{"formula": "FeCr2V3(PO4)6", "sg": "P1", "xc": "r2SCAN+U", "Fe local moment [μB]": 3.97}
{"formula": "AlRh2O6", "sg": "P4_2/mnm", "xc": "r²SCAN", "Fermi-level density of states [per eV per atom]": 0.31}
{"formula": "URu2Al10", "sg": "Cmcm", "xc": "r²SCAN", "elastic modulus c11 [GPa]": 246, "elastic modulus c12 [GPa]": 54.4, "elastic modulus c13 [GPa]": 65.3, "elastic modulus c22 [GPa]": 267, "elastic modulus c23 [GPa]": 59.9, "elastic modulus c33 [GPa]": 238}
{"formula": "HfMn2Al10", "sg": "Cmcm", "xc": "r²SCAN", "mean atomic volume [Å3/atom]": 15}
{"formula": "Ra6PuO8", "sg": "Fm-3m", "xc": "r2SCAN+U", "formation enthalpy [eV/atom]": -2.8}
{"formula": "K2PuCl4F2", "sg": "P-1", "xc": "r2SCAN+U", "average Bader charge of K [e]": 0.89, "average Bader charge of Pu [e]": 2.48, "average Bader charge of Cl [e]": -0.70, "average Bader charge of F [e]": -0.73}
{"formula": "YSnBi2", "sg": "P4/mmm", "xc": "r2SCAN+rVV10", "DOS at the Fermi level (SOC included) [per eV per atom]": 0.48}
{"formula": "RhPt5", "sg": "C2/m", "xc": "r²SCAN", "formation enthalpy [eV/atom]": 0.0}
{"formula": "La2Au3Sb", "sg": "Fmmm", "xc": "r²SCAN", "Fermi-level density of states [per eV per atom]": 0.37}
{"formula": "C21H21NO", "sg": "P1", "xc": "r2SCAN+rVV10", "absolute value of the nuclear quadrupole coupling constant of nitrogen [MHz]": 4.00, "N NQR frequency ν_NQR (highest line) [MHz]": 3.06}
{"formula": "Pr3Co3Ga", "sg": "Cmcm", "xc": "r²SCAN", "elastic modulus c44 [GPa]": 17.2, "elastic modulus c55 [GPa]": 11.4, "elastic modulus c66 [GPa]": 20.7}
{"formula": "Mg2Ir2Ge3", "sg": "C2/m", "xc": "r²SCAN", "imaginary part of the interband dielectric function at 3 eV": 13, "imaginary part of the interband dielectric function at 5 eV": 11}
{"formula": "Ag3TcBr6Cl2", "sg": "C2/m", "xc": "HSE06", "computed band-gap energy [eV]": 0.0}
{"formula": "Cs2SrCl4", "sg": "Pbam", "xc": "r2SCAN+rVV10", "ΔE(VB1–VB2) [eV]": 0.00}
{"formula": "Ba3Ga2Sn7", "sg": "P2/m", "xc": "r²SCAN", "width of the hyperbolic region [eV]": 0.00, "average interband ε₂ between 800 and 2500 nm": 40}
{"formula": "KCe(CO3)2", "sg": "C2/c", "xc": "HSE06", "max. abs. magnetic moment per Ce atom (within atomic spheres) [μB]": 0.95}
{"formula": "CoPt", "sg": "Cmcm", "xc": "r²SCAN", "elastic modulus c11 [GPa]": 435, "elastic modulus c12 [GPa]": 143, "elastic modulus c13 [GPa]": 138, "elastic modulus c22 [GPa]": 378, "elastic modulus c23 [GPa]": 175, "elastic modulus c33 [GPa]": 375}
{"formula": "NpO(SO4)", "sg": "C2/c", "xc": "r²SCAN", "VB effective density of states at room temperature [per cm³]": 2.5e+20, "valence-band separation Ev1 − Ev2 within the VBM spin channel [eV]": 0.02, "splitting between the highest spin-up and highest spin-down valence states [eV]": 2.07}
{"formula": "ScWMo", "sg": "Imma", "xc": "r²SCAN", "imaginary part of the interband dielectric function at 0.5 eV": 93, "imaginary part of the interband dielectric function at 0.75 eV": 67, "imaginary part of the interband dielectric function at 1 eV": 34, "imaginary part of the interband dielectric function at 1.25 eV": 26, "imaginary part of the interband dielectric function at 1.5 eV": 26, "imaginary part of the interband dielectric function at 2 eV": 36}
{"formula": "LiNpBr5", "sg": "C2/c", "xc": "r2SCAN+rVV10", "mh at 11° to [100] [m_e]": 13, "hole effective mass along the b axis [m_e]": 14, "hole eff. mass (11° from ab-plane normal) [m_e]": 21}
{"formula": "ordered Cs0.5Na0.5Br", "sg": "P4/nmm", "xc": "r2SCAN+SOC", "hole-band spin splitting [meV]": 0.00, "α (VB spin splitting) [eV Å]": 0.00, "conduction-electron spin splitting [meV]": 0.00, "spin-splitting strength α in the conduction band [eV Å]": 0.00}
{"formula": "ScVO2(SeO3)2", "sg": "P2_1/c", "xc": "r²SCAN", "E_above_hull [meV per atom]": 0.0, "E_coh per atom [eV/atom]": 4.99, "ρ_calc [g/cm^3]": 3.89, "experiment": "density = 3.938 g/cm³ (α, calculated from X-ray cell)"}
{"formula": "CaY3In4", "sg": "R-3m", "xc": "r²SCAN", "mean atomic volume [Å3/atom]": 27}
{"formula": "BaTbMn2O5", "sg": "P4/nmm", "xc": "r2SCAN+U", "free-carrier plasma frequency [eV]": 1.02, "RMS Fermi velocity [×10⁵ m/s]": 2.59, "resistivity–mean free path product (ρλ) [×10⁻¹⁶ Ω m²]": 128, "lowest plasma frequency ωp [eV]": 0.06, "maximum plasma frequency [eV]": 1.25, "resistivity scaling figure of merit ρλ for the best axis [×10⁻¹⁶ Ω m²]": 85.4}
{"formula": "Sr6Rh2Au", "sg": "P-31m", "xc": "r²SCAN", "DOS at the Fermi level (SOC included) [per eV per atom]": 0.60}
{"formula": "melilite-type Ba2FeGe2O7", "xc": "HSE06", "computed band-gap energy [eV]": 2.5}
{"formula": "Nb2W5", "sg": "R-3m", "xc": "r²SCAN", "average Bader charge of Nb [e]": 0.77, "average Bader charge of W [e]": -0.31}
{"formula": "Rb2K5O2I3", "sg": "I4/mmm", "xc": "HSE06", "computed band-gap energy [eV]": 2.4}
{"formula": "Cs2PdBr2Cl2", "sg": "Cmmm", "xc": "r2SCAN+rVV10 shifted to the HSE06 gap", "static refractive index n(0)": 1.74, "electronic contribution to the dielectric constant": 3.03, "589 nm refractive index": 1.79, "birefringence in the long-wavelength limit": 0.217, "birefringence Δn at 589 nm": 0.267, "Abbe coefficient": 21}
{"formula": "Cs2U2Te5", "sg": "Cmce", "xc": "r2SCAN+rVV10", "U local moment [μB]": 2.29}
{"formula": "Cs3Sc3TiS8", "sg": "R-3m", "xc": "r2SCAN+SOC", "Eg (r2SCAN+SOC) [eV]": 1.20}
{"formula": "Sr2Cu2SbAs", "sg": "P-6m2", "xc": "r²SCAN", "absolute value of the nuclear quadrupole coupling constant of antimony [MHz]": 4.29, "Sb NQR frequency ν_NQR (highest line) [MHz]": 1.29, "zz component of the As electric-field-gradient tensor in its principal axis system [×10²¹ V/m²]": -8.30, "As-site field-gradient asymmetry parameter": 0.00, "absolute value of the nuclear quadrupole coupling constant of arsenic [MHz]": 62.4, "As NQR frequency ν_NQR (highest line) [MHz]": 31.2}